DFT results

- ZnAgBa [P6₃/mmc], (101̄2) surface, slab: large: BEEF-vdW, on RPBE's structures (remark: relaxed again to a volume 8% larger than its try's) adsorption energy of H by BEEF-vdW -0.32 eV, adsorption energy of CO by BEEF-vdW -0.51 eV, adsorption energy of H less that of CO by BEEF-vdW 0.19 eV
- Cu2As [P4/nmm], (001) surface, slab: large: BEEF-vdW, on RPBE's structures adsorption energy of H by BEEF-vdW 0.38 eV, adsorption energy of O by BEEF-vdW 0.99 eV, adsorption energy of H less that of O by BEEF-vdW -0.61 eV
- Zr₂N [I4₁/amd], (100) surface, slab: large: BEEF-vdW, on RPBE's structures adsorption energy of H by BEEF-vdW -0.79 eV
- BeZr₃O [Cmcm], (010) surface: BEEF-vdW, on RPBE's structures adsorption energy of H by BEEF-vdW -0.96 eV